Within HSE06 with spin–orbit coupling, hole carriers in SnBrCl (Pnma, #62) is found to have an absolute Seebeck coefficient S(T = 600 K) at doping level N = 1e+18 cm⁻³ of 744 μV/K, an absolute Seebeck coefficient S(T = 600 K) at doping level N = 1e+19 cm⁻³ of 546 μV/K, an absolute Seebeck coefficient S(T = 600 K) at doping level N = 1e+20 cm⁻³ of 348 μV/K and an absolute Seebeck coefficient S(T = 600 K) at doping level N = 1e+21 cm⁻³ of 157 μV/K.